Simulation summary

TiVGe4 (titanium vanadium germanide) (space group No. 22), neutral vacancy on the Ti sublattice, 36-atom cell by AM05 => mean density of states in a window of roughly ±0.4 eV centred on E_F 0.468 states/eV per atom
intermetallic Na2CdPb (space group No. 216), Bi substituting for Cd, 1 in 8 by LDA => mean density of states in a window of roughly ±0.4 eV centred on E_F 0.288 states/eV per atom